Formula; Symmetry; Functional; Result
Sc2HfTaN4; #123; r2SCAN; E_f -1.9 eV atom⁻¹
Y5HfAl3Si6; Imm2; r2SCAN; "theoretical density 4.91 g/cm^3; formation energy with respect to competing phases 14 meV per atom; E_coh 5.13 eV atom⁻¹; density of states at the Fermi energy 0.31 per eV per atom"
Na2Ni3O7; #176; r²SCAN+U; "theoretical density 4.32 g/cm^3; formation energy with respect to competing phases 61 meV per atom"
AgSb2O6; #74; r2SCAN; E_f -1.1 eV atom⁻¹